In2GaP2Sb (P3m1), Pb substituting for Ga, 1 in 4 by DFT (PBEsol) (remark: doubtful) => substitution energy 1.1 eV
Sb8S6TeSe5 (Pm) by r²SCAN+D3(BJ) => formation energy -0.3 eV/atom